KSr₂SbO (P4/mmm) was studied in TASK, where its electron effective mass equals 0.25 m_e.
Na₈Se₃O (Pm3̄m) was studied in LDA, where its electron effective mass equals 0.23 m_e.
CsRbK₄Te₂H₂ (I4/mmm) was studied in LDA, where its electron effective mass equals 0.43 m_e.
Within LDA, K₂PF₅ (I4mm) is found to have an electron effective mass of 1.03 m_e.
Ca2BiSbO6 (R-3) was studied in mBJ, where its electron effective mass equals 0.57 m_e.
Within r2SCAN+D3(BJ)+SOC, ZrHf2S2Se4 (P3m1) is found to have an electron effective mass of 0.62 m_e.
K₂CaMgAs₂ (P4̄m2) was studied in PBEsol, where its electron effective mass equals 0.17 m_e.
K₃RbAu₂Sb₂ (Pm) was studied in MGGAC, where its electron effective mass equals 0.36 m_e.
Within SCAN+rVV10, CsRb₂InCl₄ (P2/m) is found to have an electron effective mass of 0.71 m_e.
MgBi2HfO6 (R3) was studied in PBEsol, where its electron effective mass equals 0.70 m_e.
Within PBEsol, Ca₄NPTe (Cmcm) is found to have an electron effective mass of 0.31 m_e.
Mg2Zn2STeSe2 (Pmm2) was studied in TASK, where its electron effective mass equals 0.23 m_e.
Within r2SCAN+D3(BJ), Sn₂SiS₂Se₄ (P3m1) is found to have an electron effective mass of 0.50 m_e.
Within BLYP, Sr₂BiSbO₆ (R3̄) is found to have an electron effective mass of 0.48 m_e.
Within r2SCAN, SrAu₂GeS₂Se₂ (C2) is found to have an electron effective mass of 0.34 m_e.
Within r2SCAN, Lu₃InO₄F₄ (P1) is found to have an electron effective mass of 0.51 m_e.
CsHF (C2/m) was studied in PBEsol+D4 (remark: doubtful), where its electron effective mass equals 0.77 m_e.
In5Sb3Te3 (Pmm2) was studied in r2SCAN (remark: doubtful: the gap is so narrow that the bands may be inverted), where its electron effective mass equals 0.06 m_e.
Ga₄AlSb₅ (Imm2) was studied in SCAN (remark: doubtful: the gap is so narrow that the bands may be inverted), where its electron effective mass equals 0.02 m_e.
PbHg₂ZnS₄ (I4̄2m) was studied in optB88-vdW, where its electron effective mass equals 0.29 m_e.
LuAlTa₂O₈ (Imm2) was studied in HSE06, where its electron effective mass equals 0.88 m_e.
Within PBEsol, KInO2 (P63/mmc) is found to have an electron effective mass of 0.31 m_e.
Within PBEsol, NaK₂OCl (P4/mbm) is found to have an electron effective mass of 0.39 m_e.
Pb₃MgS₄ (Amm2) was studied in PBEsol, where its electron effective mass equals 0.17 m_e.